First-principles data

Formula  Space group  Functional  Logarithmic volume derivative of the magnetic moment  Inverse volume compressibility [GPa]
FeCrP2  Pmc21  r2SCAN meta-GGA  2.56  145
Ba2Cr2OSe2F2  I4/mmm  r2SCAN meta-GGA  0.19  66.1
Cr4CoTe8  P-3m1  r2SCAN meta-GGA  0.52  41.7
MnZrHfSi2  C2/m  r2SCAN meta-GGA  1.89  136
Ni3SnP4O16  Pm  r2SCAN+U  0.86  63.6
Co2Zr2Hf3  C2/m  r2SCAN meta-GGA  4.49  116
La5Ge4  Pnma  r2SCAN meta-GGA  0.51  56.3
Pt6PdCr2  C2/m  r2SCAN meta-GGA  0.85  224
Co3Ni  Imm2  r2SCAN meta-GGA  0.52  223
Zr4Co2N  Fd-3m  r2SCAN meta-GGA  2.60  153
Au5ZrMg4  P4/mmm  r2SCAN meta-GGA  0.08  98.6
FeMnV  P3m1  r2SCAN meta-GGA  1.58  118
Zn2EuGe2  I4/mmm  r2SCAN meta-GGA  -0.03  66.6
Ni2Pt3  P-1  r2SCAN meta-GGA  0.59  226
Zn2PtMn  I4/mmm  r2SCAN meta-GGA  0.42  144
Ta6FeGa  Pm-3  r2SCAN meta-GGA  2.35  191
Fe4TaHf  F-43m  r2SCAN meta-GGA  1.27  178
Pd3GaO6  Cmmm  r2SCAN meta-GGA  0.81  192
Ba2F5  Ibam  r2SCAN meta-GGA  0.08  60.8
Cu4Pd4Ni  I4/mmm  r2SCAN meta-GGA  1.85  172
Ti4Cr2Ge5  Ibam  r2SCAN meta-GGA  2.51  118
BiCuIrO5  Cc  r2SCAN meta-GGA  1.74  123
Al2AgCr  P4/mmm  r2SCAN meta-GGA  0.79  112
Y2Co2Ga3  C2/m  r2SCAN meta-GGA  5.59  87.4